formula; symmetry; system; theory; remark; result
zinc-blende AlP; F-43m; B on P's site, neutral, 2 unpaired electrons, 1e20 defects/cm³, 300 K, relaxation-time approximation; PBEsol (partly with r2SCAN force constants) + T-matrix and Boltzmann transport; "the same calculation in r2SCAN missed its lab check; leaves out scattering by the defect's spin or reorientation; rough, as its electronic state depends on the k-points"; "phonon frequency (below which 50% of the heat is carried) 2.6 THz; phonon mean free path (below which 50% of the heat is carried) 97 nm"
gallium zinc oxide (amorphous, 1 Ga per 2 Zn); -; "O atom (neighbours Zn at 1.91 Å (which has 4 O), Zn at 1.96 Å (3 O), Zn at 2.00 Å (4 O), Zn at 2.14 Å (4 O); 2.91 Å from the defect) at an O vacancy (charge +2; the missing O was bonded to 3 Zn; nearest metals Zn at 1.8 Å, Zn at 1.9 Å, Ga at 3.0 Å, Ga at 3.1 Å and Ga at 3.2 Å), 1 eV broadening, energy scale calibrated to ZnO's measured peak"; r2SCAN with a full core hole; "such values missed their lab check; a learned potential made the glass; includes a lasting rearrangement of the glass"; "onset of the O K-edge absorption (where the cross-section reaches 0.25 Mb) 531.99 eV; centroid of the O K-edge absorption (over 528 to 548 eV) 538.66 eV; peak energy of the O K-edge absorption (1st of 5 peaks) 534.3 eV; peak energy of the O K-edge absorption (2nd of 5 peaks) 538.1 eV; peak energy of the O K-edge absorption (3rd of 5 peaks) 542.0 eV; peak energy of the O K-edge absorption (4th of 5 peaks) 544.7 eV"
Ge(111), with one H on each top Ge atom; -; ordered monolayer of the alkene C10H20 (Ge-H* + R-CH=CH2 → Ge-CH2CH2R*, R = octyl), 4.81 molecules per nm², 2 per cell; BEEF-vdW on rev-vdW-DF2 geometries; not checked against measurements; reaction energy per molecule (from the uncoated surface and the gas, negative if favourable) -1.56 eV
m-HfO2; -; Ta_Hf–Lu_Hf pair, in its lowest form at each charge; HSEsol; "the supercell may bias an open shell's anisotropy; not checked against measurements"; "lowest principal value of the elastic dipole (positive if it expands the crystal) (charge +1, Fermi level at the valence band top) -0.3 eV; middle principal value of the elastic dipole (positive if it expands the crystal) (charge +1, Fermi level at the valence band top) 0.9 eV; highest principal value of the elastic dipole (positive if it expands the crystal) (charge +1, Fermi level at the valence band top) 2.6 eV"
indium zinc oxide (amorphous, 2 In per 1 Zn); -; O atom (neighbours In at 2.01 Å (which has 4 O), In at 2.07 Å (6 O), In at 2.14 Å (5 O)), defect-free, quenched sample 2, 1 eV broadening, energy scale calibrated to ZnO's measured peak; r2SCAN with a full core hole; "not checked against measurements; a learned potential made the glass"; "peak cross-section of the O K-edge absorption (1st of 3 peaks) 0.85 Mb; peak cross-section of the O K-edge absorption (2nd of 3 peaks) 0.71 Mb; peak cross-section of the O K-edge absorption (3rd of 3 peaks) 0.63 Mb"
gas-phase abstraction Co(Me-amd)2 + CH3 → Co(CH3NC(CH2)NCH3)(Me-amd) + CH4; -; Me-amd: N,N'-dimethylacetamidinate; ωB97X-D3(BJ); a ground state's spin is unsure; Hirshfeld charge on the Co in the first product 0.37 e
Bi GB diffusion in fcc Cu (along the Σ3(111)[1-10] STGB); -; -; r²SCAN; this method missed its lab check; "migration barrier of the pair of substitutional Bi and a vacancy on Cu sites (along [1-10]) 0.89 eV; migration barrier of the pair of substitutional Bi and a vacancy on Cu sites (along [11-2]) 0.89 eV"
OH-terminated α-cristobalite SiO2(101) with 4.9 single Si-OH groups per nm²; -; band of the O-H stretch of OH bonded to Hf and Si (one mode per cell) at the reacting site before the step Hf-O-H* + Hf(NMe2)4 → Hf-O-Hf(NMe2)3* + HNMe2 (earlier: HfCl4 binds at O-H and loses Cl as HCl, then H2O replaces the grafted group's Cl with OH, releasing HCl (three times)), 1.6 nm² cell; rev-vdW-DF2; not checked against measurements; infrared intensity (per cell, field normal to the surface) 14 km/mol